r2SCAN predicts that V(As) in cubic GaAs (charge +1) (remark: the vacancy's electrons may be shared out unevenly) has an average partial charge from Bader analysis of 2 arsenic atoms 4.1 Å away from the defect center of -0.65 e.